Simulation summary

| Formula | Case | Functional | Oxygen–hydrogen bond length for the most positive hydrogen [angstrom] | ZPE correction [kJ/mol] | CN(Ru) |
|---|---|---|---|---|---|
| [RuO3(C2H5NO2)(H2O)](aq) | trigonal bipyramidal, triplet, ligand bound by 1 amine N, protonated at carboxyl O; ligand, in any protonation state: glycinate | B3LYP-D4/C-PCM with no outer waters | 0.974 | 306.4 | 5 |